First-principles data

Crystal & Space group & System & experiment & Functional & Remark & Result \\
\hline
Ga$_2$GeSe & I$\bar{4}$2d, No. 122 & 2 GPa & - & GGA-PBEsol & - & lowest optical-branch frequency at the BZ center (negative for an imaginary mode) 58.42 cm^-1 \\
Al$_3$BP$_3$As & Pmm2, No. 25 & - & - & r2SCAN+D3(BJ)-ATM & - & lowest optical-branch frequency at the BZ center (negative for an imaginary mode) 99.60 cm^-1 \\
In4Sb3Bi & P-43m & +4.5% biaxial strain in the (001) plane & - & GGA-PBEsol & - & lowest optical-branch frequency at the BZ center (negative for an imaginary mode) 31.15 cm^-1 \\
brookite TiO2 & Pbca & +6.75% shear strain between [100] and [001] & - & GGA-PBEsol & - & lowest optical-branch frequency at the BZ center (negative for an imaginary mode) 102.3 cm^-1 \\
corundum-type manganese sesquioxide & R$\bar{3}$c, No. 167 & - & - & PET-OMat-S (machine-learned potential) & - & lowest optical-branch frequency at the BZ center (negative for an imaginary mode) -344.8 cm^-1 \\
ZnMnSe$_2$ & P$\bar{4}$m2, No. 115 & - & - & rVV10 & not the ground state & lowest optical-branch frequency at the BZ center (negative for an imaginary mode) 79.59 cm^-1 \\
Ge$_5$Si & P$\bar{3}$m1, No. 164 & - & - & GGA-PBEsol & - & lowest optical-branch frequency at the BZ center (negative for an imaginary mode) 40.18 cm^-1; average lattice thermal conductivity at 300 K 35.14 W m-1 K-1; κ$_{lat}$ ⊥ c at 300 K 40.58 W m-1 K-1; average κ$_L$ at 300 K (isotopically pure) 39.54 W m-1 K-1 \\
SnIn$_2$S & I$\bar{4}$2d, No. 122 & +1.5% (001) biaxial strain & - & PET-OMat-S (machine-learned potential) & - & lowest optical-branch frequency at the BZ center (negative for an imaginary mode) 35.64 cm^-1 \\
HfPtAu2 & P4/mmm & - & - & SevenNet-0 (machine-learned potential) & - & lowest optical-branch frequency at the BZ center (negative for an imaginary mode) 41.31 cm^-1 \\
HP-bismuth(III) oxide & - & -0.8% (0001) biaxial strain & unstrained Bi2O3 (α (bismite), P21/c): refractive index = 2.42 (at 589 nm) & r²SCAN & - & lowest optical-branch frequency at the BZ center (negative for an imaginary mode) 24.06 cm^-1; mean high-frequency relative permittivity 6.495; n$_∞$ (orientational average) 2.549; birefringence Δn (n$_e$ − n$_o$) 0.030 \\
Sn$_2$Pt$_2$La & I4/mmm, No. 139 & - & - & MACE-MPA-0 (machine-learned potential) & - & lowest optical-branch frequency at the BZ center (negative for an imaginary mode) 54.34 cm^-1 \\
PbZnAg$_2$Te$_4$ & I$\bar{4}$2m, No. 121 & 3 GPa & - & GGA-PBEsol & - & lowest optical-branch frequency at the BZ center (negative for an imaginary mode) 20.61 cm^-1 \\